We ran transition-state theory on optB88-vdW//r2SCAN+rVV10 on bis(ethylcyclopentadienyl)ruthenium adsorbed on a full inhibitor layer of aniline (bound by aniline → aniline*; 0.9 per nm²) on amorphous Al2O3 with 7.2 F per nm² (1.11 nm² cell, gas at 10 Pa) (remark: not checked against measurements; one patch of a glass that a learned potential made; the slab has a lower form; with estimated vibrations) and found that its common logarithm of the fraction of sites occupied by the intact molecule at equilibrium at 250 °C, disregarding reactions is -4.4. When dimethylbis(methylcyclopentadienyl)hafnium adsorbed on TiN(111), with a full layer of O in the places of the next N, and H on one O in three (1.62 nm² cell, gas at 10 Pa) is calculated with transition-state theory on optB88-vdW//r2SCAN+rVV10 (remark: not checked against measurements), the common logarithm of the fraction of sites occupied by the intact molecule at equilibrium at 250 °C, disregarding reactions is -3.4.